With HSE06 + spin-orbit coupling, we obtain for the junction between CdTe₀.₂₅S₀.₇₅ and In₀.₅Al₀.₁₈₇₅Ga₀.₃₁₂₅As on InP(110) a valence band discontinuity ΔE_v (positive if higher in CdTe0.25S0.75) of -0.576 eV, a calculated band gap E_g of CdTe0.25S0.75 of 1.38 eV and a calculated band gap E_g of In₀.₅Al₀.₁₈₇₅Ga₀.₃₁₂₅As of 0.921 eV.